Simulation summary

According to r2SCAN+SOC, the (1 1 0) CaSn2S3 surface (I4/mmm, tetragonal) (8.6-Å-thick slab) has an EA of 3.2 eV.

At the HSE06 hybrid DFT level, Pt2GaSi (P21/m, monoclinic) (remark: doubtful: it includes the strain energy of another functional's geometry) shows a ΔEf of -0.9 eV/atom.

According to GGA-PBEsol, Sn3Si2C (Cm, monoclinic) has a cell volume per atom of 21 Å³/atom.

At the HSE06 hybrid DFT level, the (1 0 0) Au4Cu surface (I4/m, tetragonal) (12.8-Å-thick slab) shows a WF of 4.9 eV.